compound & case & functional & remark & result \\
\hline
perovskite-type SrTiO3 in which barium replaces 3 of the strontium atoms in 4 formula units & lowest arrangement found, (110) film at +2% biaxial strain, space group Pm & r2SCAN+rVV10 & not checked against measurements; for one orientation of the dopants & maximum O displacement from the ideal position 0.06 Å \\
perovskite BaTiO3 with 6 Hf for Ti in 8 formula units & one quasi-random cell, stress-free, space group P4mm & r2SCAN+rVV10 & not checked against measurements & maximum O displacement from the ideal position 0.10 Å \\
TiO2 in the rutile structure with Ti partially replaced by Al and Ta (1 and 1, respectively, in 8 formula units) & lowest-energy configuration found, (110) film epitaxially strained to RuO2, space group Cm & r2SCAN+rVV10 & not checked against measurements; for one orientation of the dopants & maximum O displacement from the ideal position 0.07 Å \\
(001)-oriented SrTiO3/SrHfO3 perovskite superlattice & alternating 1 and 1 cation planes, zero stress, space group Pc & r2SCAN+rVV10 & not checked against measurements; its symmetry isn't settled & maximum O displacement from the ideal position 0.51 Å \\
anatase TiO2 co-doped with 1 Sc and 1 V on Ti sites per 8 formula units & lowest-energy arrangement identified, zero stress, space group P-42m & r2SCAN+rVV10 & not checked against measurements & maximum O displacement from the ideal position 0.13 Å \\
perovskite SrTiO3 with 2 In for Ti and 1 O vacancy in 8 formula units & lowest arrangement found, stress-free, space group P1 & r2SCAN+rVV10 & not checked against measurements & maximum O displacement from the ideal position 0.72 Å \\
perovskite BaTiO3 with 1 Mg for Ba in 8 formula units & stress-free, space group P4mm & r2SCAN+rVV10 & not checked against measurements & maximum O displacement from the ideal position 0.11 Å \\
perovskite SrTiO3 with 5 Ba for Sr in 8 formula units & one quasi-random cell, stress-free, space group Cm & r2SCAN+rVV10 & not checked against measurements & maximum O displacement from the ideal position 0.06 Å \\
perovskite CaTiO3 with 1 Mg for Ti and 1 O vacancy in 8 formula units & lowest arrangement found, stress-free, space group P1 & r2SCAN+rVV10 & not checked against measurements & maximum O displacement from the ideal position 0.55 Å \\
perovskite-type SrTiO3 in which hafnium replaces 1 of the titanium atoms in 4 formula units & P1 phase, (110) film, biaxial strain of +2% & r2SCAN+rVV10 & not checked against measurements; for one orientation of the dopants & maximum O displacement from the ideal position 0.36 Å \\
perovskite (SrHfO3)_8 cell with 1 O missing and Mg occupying 1 of the Hf positions & lowest-energy configuration found, zero stress, space group P1 & r2SCAN+rVV10 & not checked against measurements & maximum O displacement from the ideal position 0.46 Å \\
(Al, F) co-substituted perovskite SrHfO3 (1 Al on Hf sites and 1 F on O sites per 8 formula units) & lowest-energy configuration found, zero stress, space group P1 & r2SCAN+rVV10 & not checked against measurements & maximum O displacement from the ideal position 0.48 Å; maximum F displacement from the ideal position 0.23 Å \\
perovskite-type CaTiO3 in which hafnium replaces 1 of the titanium atoms in 8 formula units & P1 symmetry, relaxed to zero stress & r2SCAN+rVV10 & not checked against measurements & maximum O displacement from the ideal position 0.54 Å \\